- AuZn12Ga6 [R-3]: r2SCAN closest Au–Zn contact distance 2.56 angstrom, closest Zn–Ga contact distance 2.56 angstrom
- AgCuV2O6 [C2/c]: r2SCAN closest V–O contact distance 1.68 angstrom, closest Cu–O contact distance 1.90 angstrom, closest Ag–O contact distance 2.37 angstrom
- Rb3ScSb2 [Ibam, No. 72]: r2SCAN+rVV10 closest Sc–Sb contact distance 2.89 angstrom, closest Rb–Sb contact distance 3.63 angstrom
- MgTi2C [P63/mmc]: r2SCAN closest Ti–C contact distance 2.11 angstrom, dNN(Mg–Mg) 3.09 angstrom
- Ag3UI2F6 [C2/m, No. 12]: r2SCAN+U closest U–F contact distance 2.08 angstrom, closest Ag–F contact distance 2.70 angstrom, closest Ag–I contact distance 2.70 angstrom
- SO3 [Ama2]: r2SCAN+rVV10 closest S–O contact distance 1.41 angstrom
- Na3Cd2SbS6 [C2/m, No. 12]: r2SCAN closest Sb–S contact distance 2.52 angstrom, closest Cd–S contact distance 2.71 angstrom, closest Na–S contact distance 2.83 angstrom
- ScHfZr2 [R3m, No. 160]: r2SCAN closest Hf–Zr contact distance 3.14 angstrom, dNN(Sc–Sc) 3.22 angstrom
- PbSe2 [C2/m, No. 12]: r2SCAN+rVV10 dNN(Se–Se) 2.36 angstrom, closest Pb–Se contact distance 2.96 angstrom
- Sn2TaNbS4 [P-6m2]: r2SCAN closest Nb–S contact distance 2.47 angstrom, closest Ta–S contact distance 2.47 angstrom, closest Sn–S contact distance 2.79 angstrom
- Ag2O(SO4) [C2/m]: r2SCAN closest S–O contact distance 1.45 angstrom, closest Ag–O contact distance 2.01 angstrom
- Na9GdSi4S12 [C2, No. 5]: r2SCAN closest Si–S contact distance 2.10 angstrom, closest Na–S contact distance 2.76 angstrom, closest Gd–S contact distance 2.80 angstrom
- Bi3InTe4 [Pm]: r2SCAN+rVV10 closest In–Te contact distance 2.90 angstrom, closest Bi–Te contact distance 3.00 angstrom, dNN(Bi–Bi) 3.03 angstrom
- SrPd2GeSi [I4mm, No. 107]: r2SCAN closest Pd–Si contact distance 2.46 angstrom, closest Pd–Ge contact distance 2.55 angstrom, closest Sr–Pd contact distance 3.30 angstrom
- La2Al2Se [R-3m, No. 166]: r2SCAN+rVV10 dNN(Al–Al) 2.54 angstrom, closest La–Se contact distance 3.10 angstrom
- TlMgGaO4 [R3m, No. 160]: r2SCAN closest Ga–O contact distance 1.91 angstrom, closest Mg–O contact distance 2.00 angstrom, closest Tl–O contact distance 2.25 angstrom